Q: What does r2SCAN+rVV10 give for wurtzite Ga₀.₇₅Sc₀.₂₅N with 16.7% Y on the cation sublattice (stress-free, Ga₂₈Sc₁₂Y₈N₄₈ SQS supercell, one configuration)?
A: The cell volume per cation is 25.88 Å3, the c/a lattice parameter ratio is 1.531 and the u_avg (wurtzite internal parameter) is 0.3953.

Task: estimate the r2SCAN + harmonic transition-state theory result for H hopping between interstitial positions in nickel monosilicide (NiSi) in Pnma, #62 (over-barrier hopping only, D_min direction [100]) (remark: not checked against measurements).
Answer: log₁₀[D(100 °C)/(m² s⁻¹)] -12.5, log₁₀[D(400 °C)/(m² s⁻¹)] -9.5, log₁₀[D(800 °C)/(m² s⁻¹)] -8.2, diffusion activation energy Q (from the slope of the Arrhenius plot at 400 °C) 0.48 eV and log10 of the diffusion pre-exponential factor D0 (m²/s) at 400 °C -5.9

Task: estimate the RPBE//r2SCAN+rVV10 result for the reaction Ti* + CH3OH(g) → Ti(OCH3)* + H* (on O) at a top Ti atom (originally bonded to 5 O) on bare anatase TiO2(101) (1.55 nm² cell) (remark: not checked against measurements).
Answer: reaction energy ΔE for taking up the ligand -0.22 eV

Q: What does PBEsol give for t-Hf₀.₅Zr₀.₅O₂ (space group P42/nmc) with 12.5% P on the cation sublattice and 3.12% compensating cation vacancies per cation site (stress-free, Zr₁₄Hf₁₃P₄O₆₄ SQS supercell, one configuration) (remark: the same calculation in r2SCAN+rVV10 missed its lab check; the tetragonal cell is distorted, and is tetragonal only on average)?
A: The mean static dielectric constant at fixed strain is 28.6, the ε_min^S (static, smallest principal value) is 21.3, the second-largest principal static permittivity at constant strain is 29.6 and the largest principal static εr at constant strain is 35.0.

Q: What does scalar-relativistic ωB97M-V give for an isolated pair of neutral Ar and Y atoms (lowest electronic state found, head-on collision, by centre-of-mass energy) (remark: not checked against measurements)?
A: The closest-approach distance at 1000 eV is 0.546 Å and the closest-approach distance at 3000 eV is 0.3734 Å.

Task: estimate the ωB97X-D3(BJ) result for gaseous MoS2 (name: molybdenum disulfide).
Answer: center–ligand internuclear distance R(Mo–S) 2.084 Å and sulfur–molybdenum–sulfur angle 114 degrees

Task: estimate the HSE06 on r2SCAN geometries result for a Ga atom (bonded to 5 O and 1 H; to 5 O without the defect; 1.76 Å from the defect) at interstitial H (charge -1; as H on metal; nearest metals Zn at 1.7 Å, Ga at 1.8 Å, In at 2.6 Å, Ga at 3.2 Å and Zn at 3.2 Å) in non-crystalline In–Ga–Zn oxide with [In]:[Ga]:[Zn] = 3:1:2 (remark: such values missed their lab check; a learned potential made the glass; usually not the lowest form at this charge).
Answer: C_Q (e²qQ/h) of ⁷¹Ga -11.7 MHz

Task: estimate the HSE06 on r2SCAN+rVV10 geometries result for Ga-doped rocksalt Al₀.₆₇Sc₀.₃₃N with 25% of the cation sites substituted (stress-free, Al₂₀Sc₁₆Ga₁₂N₄₈ SQS supercell, one configuration) (remark: the same calculation in r2SCAN+rVV10 missed its lab check).
Answer: ΔE relative to wurtzite 235.5 meV per formula unit

Task: estimate the rev-vdW-DF2 result for the reaction of adsorbed MoO(NH₃)Cl to form adsorbed MoO(HCl)(NH₂) at the molybdenum/nitrogen-terminated (001) face of beta-phase Mo₂N (remark: this method missed its lab check; only an estimate, as no saddle converged).
Answer: activation energy (Ea) relative to the adsorbed reactant state 2.68 eV

Q: What does RPBE//rev-vdW-DF2 give for the MoOBr₃ adsorbate on Mo(110) (remark: the same calculation in rev-vdW-DF2 missed its lab check)?
A: The binding energy to the surface (negative if bound) is -3.70 eV and the formation energy referenced to solid Mo and gas-phase HBr, H₂O and H₂ is -4.61 eV.

Q: What does r2SCAN give for vacant O site in low-density amorphous InGaZnO₄ (mass density 5.24 g/cm³) (structure 8, 168 atoms per cell, EF = EC, μ = ½E(O₂)) (remark: a learned potential made the glass; not checked against measurements; corrected for the glass's own relaxation)?
A: The site-minimum formation energy, charge 0 is 2.66 eV.

Q: What does rev-vdW-DF2 give for the cyclo[C(CHCH₃)CHCHCHCH] ring adsorbed on Si-terminated IrSi(011) (b < a < c setting) (remark: this method missed its lab check)?
A: The binding energy to the surface (negative if bound) is -2.26 eV and the formation energy with CH₄(g) and H₂(g) as reference states is 6.02 eV.

Q: What does scalar-relativistic r2SCAN give for an isolated pair of neutral Pt and Au atoms (lowest electronic state found, spin-unrestricted)?
A: The number of excess majority-spin electrons at a distance of 0.5 Å is 1, the number of excess majority-spin electrons at a distance of 0.6 Å is 1, the number of excess majority-spin electrons at a distance of 0.7 Å is 1, the number of excess majority-spin electrons at a distance of 0.8 Å is 1, the number of excess majority-spin electrons at a distance of 0.9 Å is 1 and the number of excess majority-spin electrons at a distance of 1 Å is 1.

Q: What does HSE06+rVV10 on r2SCAN+rVV10 geometries give for one In adatom on free-standing monolayer h-BN with a Stone-Wales defect (where the adatom comes to rest from above, 2D periodic sheet model with 72 atoms) (remark: the atom heals the defect)?
A: The highest occupied molecular orbital (HOMO) energy with respect to the vacuum on the atom's side of the sheet is -3.11 eV and the LUMO level, with the atom-side vacuum level as zero is -2.22 eV.

Q: What does DD-RSH-CAM give for Zr_Al in Al7 B1 N8 in Cm, #8 (ordered alloy, Wyckoff position 4b, coordinated by 4 N at an average distance of 1.90 Å) (remark: this method missed its lab check on levels)?
A: The zero-phonon transition energy for hole capture by the q = 0 defect is 4.24 eV, the reorganization energy for hole capture by the q = 0 defect is 0.96 eV, the mean energy of the phonons coupled to hole capture by a centre of charge 0 is 87 meV, the lower bound on the HR factor for hole capture at charge 0 is 11.1, the classical hole capture barrier from the configuration coordinate diagram (initial charge 0) is 2.79 eV and the emission maximum assuming radiative hole capture by a center of charge 0 is 3.28 eV.

Q: What does r2SCAN molecular dynamics give for a primary As recoil in gallium monoarsenide (GaAs) in F4̄3m, #216 (struck atom bonded to 4 Ga, 27.1 eV transferred, single event, 144 atoms per cell, 0 K, initial momentum ~3° off [110] and 33° off the direction to a bonded atom, As lying 4.0 Å downrange at a lateral offset of 0.2 Å)?
A: The distance between the recoiling atom and its original site 680.54 fs into the recoil is 4.36 Å and the distance between the recoiling atom and its original site 1018.04 fs into the recoil is 4.65 Å.

Task: estimate the ωB97M-V/SMD//B3LYP-D4 result for the aqueous cleavage of the Ta-O bond of TaO(OH)2-OTaO(OH)2 (a cluster model of Ta2O5) by H2O2 (keeping its O-O bond) (3 further explicit waters, etchant at 1 mol/L, an alternative to the lowest path found, a path on which the metal first binds the new group) (remark: this method missed its lab check; the metal has fewer neighbors than in many solids, so may react far more easily than its film; the metal may hold too few waters; ωB97M-V's barriers on metals are below measured ones; forms with a further bridge, which can be much lower, were left out).
Answer: maximum Gibbs energy rise from the reactants or any minimum to a later transition state at 25 °C 70.1 kJ/mol

Task: estimate the PBE0-D3(BJ) result for gaseous Sn(EtCp)2.
Answer: magnitude of the dipole moment 0.56 D, HOMO energy, E_HOMO -5.99 eV, computed HOMO–LUMO gap 5.20 eV, zero-point vibrational energy (ZPVE) 731.5 kJ/mol, standard molar entropy at 298 K 541 J/(mol K) and harmonic ν̃ of the most intense IR band 786 cm⁻¹

Q: What does HSE06 on r2SCAN+rVV10 geometries give for a free-standing (001) slab of polar orthorhombic (Pca21) Hf₀.₅Zr₀.₅O₂ with 6 cation layers (polar axis along [001], Hf and Zr ordered in alternate layers, 1×2 supercell, F⁻ adsorbates (positive face) paired with substitutional F_O (negative face), 3 of each per 53 Å²) (remark: this method missed its lab check; it may have no barrier to the lower form; only metastable; the k-mesh can miss a band edge)?
A: The bulk-referenced ionization potential of the positively polarized surface is 8.45 eV and the ionisation energy from the bulk band edge (polarisation's negative face) is 8.56 eV.

Q: What does RPBE + harmonic transition-state theory on rescaled r2SCAN geometries and vibrations give for I diffusing interstitially in W in Im-3m (at 1 bar I2, assuming a dilute solution and no compound formation) (remark: not checked against measurements; the small cell strains the interstitial, raising its energy; the small cell strains the saddle, raising its energy)?
A: The log₁₀[Φ/(atoms m⁻¹ s⁻¹)] at 100 °C is -179.6, the log₁₀[Φ/(atoms m⁻¹ s⁻¹)] at 400 °C is -92.0 and the log₁₀[Φ/(atoms m⁻¹ s⁻¹)] at 800 °C is -51.3.

Task: estimate the PBE0-D3(BJ)//ωB97X-D3(BJ) result for the gas-phase dissociation C3H6 → CH3CHCH + H (parent molecule: propene) (remark: not checked against measurements).
Answer: D_0 4.59 eV

Task: estimate the r2SCAN + Boltzmann transport with electron-phonon scattering result for L21 MgNi₂Sn (remark: this method missed its lab check on Hall coefficients for a constant mean free path).
Answer: normal Hall coefficient at 295 K (low field, negative for n-type conduction) 0.402 ×10⁻¹⁰ m³/C and μ_Hall (T = 295 K, e-ph scattering only) 4.7 cm²/(V s)

Q: What does r2SCAN give for an N dangling bond (backed by three Ga) near the interface of Al2O3 on Al0.25Ga0.75N(0001) (1.0 Å into the Al0.25Ga0.75N from interface 2, the N face, (000-1), of Al0.25Ga0.75N against Al2O3, total charge 0, reaction: N-H + H′2 → N-H′ + HH′) (remark: one path at one site in one model; not checked against measurements)?
A: The Ea (forward) is 1.92 eV, the reverse barrier is 1.92 eV and the energy of reaction (final minus initial state) is 0.00 eV.

Q: What does r2SCAN give for a dangling bond on a Si atom back-bonded to three Si, near the interface between SiO₂ and Si-strained Si₀.₇₅Ge₀.₂₅(001) (0.8 Å into the Si0.75Ge0.25 from interface 2, total charge 0, reaction: Si• + HF → Si-F + H) (remark: one path at one site in one model; the released atom ends up bonded, not free; not checked against measurements)?
A: The Ea (forward) is 1.03 eV.